{"compound": "monoclinic Al2GaAsSb2", "space_group": "Cm", "method": "DFT-HSE06", "mean atomic volume [Å³/atom]": 26.9}
{"compound": "orthorhombic AgCu3V6", "space_group": "Amm2", "method": "DFT-PBEsol", "remark": "doubtful: it relaxed to a cell whose proportions differ from the given one's by over 8%", "mean atomic volume [Å³/atom]": 12.9}